Simulation summary

amorphous 1:4:1 indium-gallium-zinc oxide, O atom (of a hydroxyl; neighbours Ga at 1.86 Å (which has 4 O), Ga at 1.96 Å (5 O); H at 0.989 Å; 0.99 Å from the defect) at interstitial H (charge -1; as a hydroxyl; nearest metals Ga at 2.4 Å, Ga at 2.4 Å, Ga at 2.4 Å, Ga at 2.5 Å and Ga at 2.8 Å); r2SCAN meta-GGA (remark: not checked against measurements; a learned potential made the glass; it may ionize in a larger cell; metals trap two of the electrons, and in HSE06 such forms are almost never as stable as charge +1; without the cell's charged background, about 0.2 eV higher per unit of positive charge; with the core hole its sign may differ); initial-state O 1s core-level shift (CLS) from the mean O binding energy in the defect-free film: 0.85 eV; initial-state ΔBE(O 1s) vs. the same atom without the defect: 0.73 eV
near-interface Si dangling bond (back bonds: 2 Si, 1 O) in a HfO2/SiO2/Si(001) stack, 0.6 Å into the Si from interface 1, the upper (001) face of Si against SiO2, total charge 0, reaction: Si-H + H2O → Si-OH + H2; r²SCAN + transition-state theory with a kT/h prefactor (remark: one path at one site in one model; the products have a lower arrangement; not checked against measurements); log10(k_rev/s⁻¹) with zero-point energy correction at 125 °C: -6.8; log10(k_rev/s⁻¹) with zero-point energy correction at 400 °C: 1.5
HfSiO4 [I41/amd], interstitial H next to interstitial H, charge 0, atom: O with 1 Si at 1.63 Å and 2 Hf at 2.14 to 2.24 Å, 2.2 Å from the defect; PBEsol ΔSCF on r²SCAN geometries (remark: such values missed their lab check); O 1s core-level shift relative to the perfect crystal: 0.13 eV
amorphous In-Ga-Zn oxide (In:Ga:Zn = 1:3:2), O atom (bonded to 2 Ga and 1 Zn; 2.62 Å from the defect) at an O vacancy holding one H (charge -1; as H on metal; the missing O was bonded to 2 Ga and 1 Zn; nearest metals Zn at 1.2 Å, Ga at 1.8 Å, Ga at 2.2 Å, Zn at 3.1 Å and Zn at 3.6 Å); r2SCAN meta-GGA (remark: such values missed their lab check; a learned potential made the glass; metals trap two of the electrons, and in HSE06 such forms are almost never as stable as charge +1; includes a lasting rearrangement of the glass); nuclear quadrupole coupling constant C_Q of ¹⁷O: 3.14 MHz; asymmetry parameter η of the electric field gradient tensor: 0.23
Ce:HfO2 in the non-polar Pbcn phase, 6.25% Ce on cation sites, stress-free, one quasi-random Hf30Ce2O64 cell; r²SCAN+rVV10; cell volume normalized per cation site: 36.77 Å3
gaseous BCl2(PH3), name: dichloro(phosphine)boron; ωB97M-V//ωB97X-D3(BJ); energy change on structural relaxation of the cation after vertical ionization: -0.49 eV; energy change of the anion on relaxation from the neutral geometry: -0.71 eV
orthorhombic Ta3N5, phosphorus substituting for nitrogen, on the 8f site with 4 Ta neighbours at a mean 2.12 Å; r²SCAN with HSE06 band edges (remark: such peaks were too low in GaN); emission peak energy for radiative electron capture in charge state +5: 0.82 eV
orthorhombic NiSi [No. 62], off-center F_Ni; r2SCAN meta-GGA (remark: not checked against measurements); defect formation energy relative to the lowest-energy F site at the Ni-rich limit where a native defect becomes spontaneous: 2.23 eV; defect formation energy relative to the lowest-energy F site at the Si-rich limit where a native defect becomes spontaneous: 0.00 eV; relative formation energy of F (most stable site = 0) at chemical potentials midway between the two limits: 0.12 eV
initially bare α-quartz SiO2(0001), closed by siloxane bridges, after adsorbing 7.0 HF per nm², 1.44 nm² cell; r²SCAN+rVV10 (remark: a rebuilt layer, which a real surface needn't reach; from a provisional projection); ⟨ICOHP⟩ of intact Si–O back bonds, before modification, surface Si sites taking up 1 added F: -9.15 eV; back-bond strength as mean ICOHP after modification, intact Si–O bonds of surface Si bonded to 1 added F: -9.28 eV
the reaction SiH3SiHSiH3* → SiH3SiH* + SiH3* on Si-terminated TaSi2(10-12); harmonic transition-state theory on RPBE//rev-vdW-DF2 (remark: an adsorbate has partly split; the saddle has no imaginary mode on a rigid slab; the saddle is mainly another motion than the bond's breaking; further bonds break past the saddle); log₁₀ of the forward rate constant kf (s⁻¹) at 200 °C: 10.7; log₁₀ of the forward rate constant kf (s⁻¹) at 300 °C: 11.0; log₁₀ of the forward rate constant kf (s⁻¹) at 400 °C: 11.2
gas-phase dissociation SnMe3Ph⁺ → SnMe2Ph + CH3⁺; ωB97M-V//ωB97X-D3(BJ) (remark: not checked against measurements); ΔE_diss(0 K): 4.29 eV
bare W(110), reaction Mo(NtBu)2(NMe2)2 → Mo(NtBu)2(NMe2)* + NMe2* (Mo(NtBu)2(NMe2)2 = bis(tert-butylimido)bis(dimethylamido)molybdenum) at a full inhibitor layer of 3-hexyne (bound by hexyne → C6H9* + ½ H2; 3.4 per nm²), 1.48 nm² cell; optB88-vdW//r²SCAN+rVV10 (remark: not checked against measurements; a higher saddle may lie on the way; its electronic state is in doubt); energy barrier with respect to the adsorbed state: 4.21 eV
isolated neutral Ir–Pb atom pair, lowest electronic state found, head-on collision, by centre-of-mass energy; scalar-relativistic CCSD(T) (remark: not checked against measurements; lacks spin-orbit coupling, which matters here); minimum internuclear distance at a collision energy of 1 eV: 1.979 Å; minimum internuclear distance at a collision energy of 3 eV: 1.913 Å; minimum internuclear distance at a collision energy of 10 eV: 1.770 Å; minimum internuclear distance at a collision energy of 30 eV: 1.568 Å; minimum internuclear distance at a collision energy of 100 eV: 1.304 Å
gas-phase reaction Ti(C5Me5)(OMe)3 + H2 → Ti(C5Me5)H(OMe)2 + MeOH; transition-state theory on CCSD(T)//PBE0-D3(BJ) (remark: not checked against measurements); base-10 logarithm of the per-molecule reaction rate in s⁻¹ at 200 °C and p(co-reactant) = 100 Pa: -11.2; base-10 logarithm of the per-molecule reaction rate in s⁻¹ at 300 °C and p(co-reactant) = 100 Pa: -8.7; base-10 logarithm of the per-molecule reaction rate in s⁻¹ at 400 °C and p(co-reactant) = 100 Pa: -6.8
conversion of the ring species cyclo[C(CHCH)CCCHCHCH]* to cyclo[C(CHC)CCCHCHCH]* with release of H* onto Mo(321); RPBE//rev-vdW-DF2 (remark: not checked against measurements); ΔE of reaction with adsorbates at infinite separation: -0.54 eV
amorphous Ga2O3, Ga atom (bonded to 5 O at 1.89 to 1.99 Å), defect-free, quenched sample 2; r2SCAN meta-GGA (remark: such values missed their lab check; a learned potential made the glass); ⁷¹Ga QCC (C_Q): 14.0 MHz; asymmetry parameter η of the electric field gradient tensor: 0.24
gas-phase dissociative ionization e⁻ + PMe2(NHMe) → PMe2 + NHMe⁺ (rearranged) + 2 e⁻; CCSD(T)//ωB97X-D3(BJ) (remark: not checked against measurements); reaction threshold energy from thermochemistry at 0 K: 9.17 eV
orthorhombic ZrSi [No. 63], 0.2 at.% excess Si; PBEsol + transition-state theory with r²SCAN vibrations (remark: the same calculation in r2SCAN missed its lab check on diffusion in compounds; a lower path may exist); Ea(Zr, ∥ c, 300 °C) for net transport, non-tracer: 3.49 eV; log10 D_Zr (cm²/s) at 100 °C, ∥ c, net transport, not tracer: -52.6; log10 D_Zr (cm²/s) at 300 °C, ∥ c, net transport, not tracer: -36.2; log10 D_Zr (cm²/s) at 400 °C, ∥ c, net transport, not tracer: -31.6
clean Cu(110), reaction SiMe3(NMe2) → SiMe3* + NMe2* (dissociative adsorption), 1.08 nm² cell; RPBE//r²SCAN+rVV10 (remark: not checked against measurements); ΔE_ads before reaction (negative if bound): 0.56 eV; energy of the product relative to the separated reactants: 0.86 eV
the aqueous equilibrium [Al(H2O)6]³⁺ + CHO2⁻ ⇌ [Al(CHO2)(H2O)5]²⁺ + H2O, ligand, in any protonation state: formate; PBE0-D3(BJ)/SMD//B3LYP-D4 with no outer waters (remark: the same calculation in ωB97M-V/SMD missed its lab check; the method's mean absolute error on like measurements is 8.8 log units); log10 of the complex formation constant at 25 °C: 11.6
freestanding 1T-SnS2 monolayer with one Pd adatom; HSE06 hybrid DFT (remark: such sites, shapes and spins missed their lab check); net spin magnetic moment (q = +2): 0.0 Bohr magnetons; separation between the Pd atom and its closest neighbour, S, for q = +2: 2.31 Å; vertical height of Pd above the outermost atomic layer of the monolayer, charge state +2: 0.31 Å; Pd Bader charge, charge state +2: 0.32 e; net spin magnetic moment (q = +1): 1 Bohr magnetons; separation between the Pd atom and its closest neighbour, S, for q = +1: 2.32 Å
reaction COH* → OH* + C* on Sc/Si-terminated ScSi(010) (axes c < a < b); harmonic transition-state theory on r²SCAN+rVV10//rev-vdW-DF2 (remark: the same calculation in rev-vdW-DF2 missed its lab check on barriers; no saddle, as the path falls straight to the products); log₁₀(k_−1/s⁻¹), reverse step, per site with θ = 1 for each reacting adsorbate, T = 300 °C: -2.6
Al/Co-terminated CoAl(110) with one Co atom 0.2 Å below the surface replaced by Sb, Sb relaxes off the site; rev-vdW-DF2 (remark: this method missed its lab check on pure metals); substitution energy of Sb for Co (Sb referenced to gas-phase SbH3 minus 3/2 H2, Co to ferromagnetic bulk Co): -1.61 eV; E_segr from a like site at 4.1 Å depth to this site (negative if exothermic): -4.70 eV
AlN:Gd (33.3 cat%), layered hexagonal structure with the layers fixed flat, clamped to the wurtzite phase's (0001) plane at +1% biaxial strain, one quasi-random Al32Gd16N48 cell; DFT-LDA (remark: not checked against measurements); unit-cell parameter a: 3.360 Å; lattice constant c: 4.845 Å
the gas-phase reaction CoO → Co + O; r²SCAN-D4//PBE0-D3(BJ) (remark: not checked against measurements); enthalpy of reaction at 298 K: 435.7 kJ/mol
the gas-phase dissociation SiF3(dmae)⁺ (rearranged) → SiF2(dmae)⁺ + F, dmae: 2-dimethylaminoethoxo; ωB97M-V//ωB97X-D3(BJ) (remark: not checked against measurements); ΔE_diss(0 K): 3.52 eV
clean Pt(111), reaction MoCl5 → MoCl4* + Cl* at a full inhibitor layer of bis(dimethylamino)dimethylsilane (bound by SiMe2(NMe2)2 → SiC6H17N2* + ½ H2; 1.2 per nm²), less one molecule per cell,, 1.67 nm² cell; r²SCAN+rVV10; reacting Mo-Cl distance at the transition state: 3.48 Å; reacting Cl-Pt distance at the transition state: 2.32 Å
a-InGaZnO4 (cooling rate 3 K/ps), Zn atom (bonded to 4 O at 1.96 to 2.12 Å), defect-free, quenched sample 3; r2SCAN meta-GGA (remark: such values missed their lab check; a learned potential made the glass); ⁶⁷Zn quadrupole coupling constant (C_Q): 25.7 MHz; asymmetry parameter η of the electric field gradient tensor: 0.14
amorphous 2:1:3 indium-gallium-zinc oxide, In atom (bonded to 7 O; to 6 O without the defect; 3.96 Å from the defect) at interstitial H (charge -1; as a hydroxyl; nearest metals Zn at 2.4 Å, Ga at 2.5 Å, In at 2.7 Å, In at 2.7 Å and In at 2.7 Å); r2SCAN meta-GGA (remark: not checked against measurements; a learned potential made the glass; metals trap two of the electrons, and in HSE06 such forms are almost never as stable as charge +1; includes a lasting rearrangement of the glass; without the cell's charged background, about 0.2 eV higher per unit of positive charge; with the core hole its sign may differ); initial-state In 1s core-level shift (CLS) from the mean In binding energy in the defect-free film: -0.06 eV; initial-state ΔBE(In 1s) vs. the same atom without the defect: -0.12 eV
wurtzite GaN with 16.7% Gd on the cation sublattice, (0001) film at 0% biaxial strain, one quasi-random Ga40Gd8N48 cell, uniform polarization reversal through the layered hexagonal structure; r2SCAN meta-GGA (remark: not checked against measurements); switching barrier Eb: 450.1 meV per formula unit; energy difference between the reversed and initial states at fixed dopant positions: 4.3 meV per formula unit
amorphous TaC, without spin, neighbours within 0.45 Å of the summed covalent radii; r2SCAN meta-GGA (remark: a learned potential made the glass); average C-C CN: 0.33; mean C-Ta coordination number (Ta around central C): 5.36; mean Ta-C coordination number (C around central Ta): 5.36; average Ta-Ta CN: 10.55
slab model of the orthorhombic Pca21 Hf0.5Zr0.5O2 (100) surface (free-standing, 8 cation layers), polar axis c, Hf and Zr in alternate planes, with 2 × (O replaced by 2 F) on each face per 26 Å² cell; one-shot HSE06 on r²SCAN+rVV10 orbitals and geometries (remark: not checked against measurements; the k-mesh can miss a band edge); electron affinity from the bulk CBM at the positive polar surface: 4.36 eV; depth of the bulk conduction band minimum below the vacuum level of the negative polar face: 4.55 eV